Simulation summary

1. amorphous InGaZnO4, In atom (bonded to 5 O; to 6 O without the defect; 3.30 Å from the defect) at interstitial H (charge -1; as a hydroxyl; nearest metals Ga at 2.5 Å, In at 2.7 Å, In at 2.9 Å, In at 2.9 Å and Zn at 3.0 Å): LAK on r2SCAN geometries (remark: such values missed their lab check, which had only other elements; a learned potential made the glass; it may ionize in a larger cell; metals trap two of the electrons, and in HSE06 such forms are almost never as stable as charge +1; includes a lasting rearrangement of the glass) ¹¹⁵In C_Q -80 MHz